Task: estimate the r2SCAN result for intermetallic Cu3Zn [I4/mmm].
Answer: density of states N(E) averaged over approximately E_F ± 0.4 eV 0.265 states/eV per atom

Task: estimate the HSE06 result for intermetallic Ba2MgAg3Sn4 [P-4m2].
Answer: density of states N(E) averaged over approximately E_F ± 0.4 eV 0.366 states/eV per atom

Task: estimate the HSE06 result for the neutral V_Rh defect (site 1 of 2) in intermetallic La5Rh2Au [Fmmm] (supercell of 32 atoms).
Answer: density of states N(E) averaged over approximately E_F ± 0.4 eV 0.944 states/eV per atom

Q: What does AM05 give for Sb substituting for Ta in rock-salt TaC [Fm-3m] (1 in 27)?
A: The density of states N(E) averaged over approximately E_F ± 0.4 eV is 0.276 states/eV per atom.

Q: What does PBEsol give for the neutral V_Rh defect in intermetallic Sc4RhPd2Au [R-3m] (supercell of 32 atoms)?
A: The density of states N(E) averaged over approximately E_F ± 0.4 eV is 0.723 states/eV per atom.

Task: estimate the r2SCAN result for yttrium niobium nitride (YNbN2) [Pnma].
Answer: density of states N(E) averaged over approximately E_F ± 0.4 eV 0.260 states/eV per atom

Task: estimate the r²SCAN+SOC result for the neutral V_Sr defect in intermetallic Sr2Ag4ZnAl3 [P-4m2] (supercell of 40 atoms).
Answer: density of states N(E) averaged over approximately E_F ± 0.4 eV 0.513 states/eV per atom

Q: What does LDA give for intermetallic ScAg3Al2 [P63/mmc]?
A: The density of states N(E) averaged over approximately E_F ± 0.4 eV is 0.455 states/eV per atom.

Q: What does HSE06 give for the Cs_Rb defect in rubidium fluoride (RbF2) [I4/mmm] (1-in-8 replacement)?
A: The density of states N(E) averaged over approximately E_F ± 0.4 eV is 0.680 states/eV per atom.

Task: estimate the v2-sregTM result for titanium molybdenum chromium nitride (TiMo6CrN8) [P-1].
Answer: density of states N(E) averaged over approximately E_F ± 0.4 eV 0.406 states/eV per atom

Task: estimate the r2SCAN result for the Si_Ga defect in intermetallic Mg3Ni2Ga [Fd-3m] (1-in-4 replacement).
Answer: density of states N(E) averaged over approximately E_F ± 0.4 eV 0.426 states/eV per atom

Q: What does PBEsol give for the neutral V_Pt defect in intermetallic PtPd [P-6m2] (supercell of 36 atoms)?
A: The density of states N(E) averaged over approximately E_F ± 0.4 eV is 1.696 states/eV per atom.

Task: estimate the r2SCAN result for the Ga_Co defect in cobalt nickel boride (CoNiB) [Fdd2] (1-in-8 replacement).
Answer: density of states N(E) averaged over approximately E_F ± 0.4 eV 0.654 states/eV per atom

Q: What does PBEsol give for the neutral Ge_Mo defect in WMoGeSi3 [P4/mmm] (supercell of 48 atoms)?
A: The density of states N(E) averaged over approximately E_F ± 0.4 eV is 0.214 states/eV per atom.

Q: What does BEEF-vdW give for the Zr_Nb defect (site 1 of 2) in niobium sulfide (Nb3S4) [P-3m1] (1-in-12 replacement)?
A: The density of states N(E) averaged over approximately E_F ± 0.4 eV is 0.303 states/eV per atom.

Q: What does HSE06 give for the neutral C_N defect in Nb2CN [P-6m2] (supercell of 32 atoms)?
A: The density of states N(E) averaged over approximately E_F ± 0.4 eV is 0.347 states/eV per atom.

Task: estimate the HSE06 result for intermetallic Pd2AgZn [Fm-3m].
Answer: density of states N(E) averaged over approximately E_F ± 0.4 eV 0.173 states/eV per atom

Q: What does PBEsol give for the Pd_Ag defect in hcp metallic silver [P63/mmc] (1-in-36 replacement)?
A: The density of states N(E) averaged over approximately E_F ± 0.4 eV is 0.306 states/eV per atom.

Q: What does r2SCAN give for Ge3SnPb4 [Cm]?
A: The density of states N(E) averaged over approximately E_F ± 0.4 eV is 0.205 states/eV per atom.

Q: What does r2SCAN give for RhCo2Ni3Al6 [P4mm]?
A: The density of states N(E) averaged over approximately E_F ± 0.4 eV is 0.399 states/eV per atom, the spin polarization around the Fermi energy is 6.88 % and the maximum site-projected spin moment is 0.698 Bohr magnetons.

Q: What does PBEsol give for a neutral C vacancy in Sm3AlC [Pm-3m] (40-atom cell)?
A: The density of states N(E) averaged over approximately E_F ± 0.4 eV is 4.383 states/eV per atom, the spin polarization around the Fermi energy is 78.18 %, the cell spin magnetic moment is 137 Bohr magnetons and the maximum site-projected spin moment is 5.395 Bohr magnetons.

Task: estimate the LDA result for BaSr2Al2SnO9 [P-3m1].
Answer: density of states N(E) averaged over approximately E_F ± 0.4 eV 0.646 states/eV per atom

Task: estimate the r²SCAN+D3(BJ) result for the Re_Sr defect in tetragonal SrCuO2 (1-in-8 replacement).
Answer: density of states N(E) averaged over approximately E_F ± 0.4 eV 0.169 states/eV per atom and spin polarization around the Fermi energy -16.86 %

Q: What does MGGAC give for the neutral V_S defect in Ti4GaC2S [P-6m2] (supercell of 32 atoms)?
A: The density of states N(E) averaged over approximately E_F ± 0.4 eV is 0.361 states/eV per atom.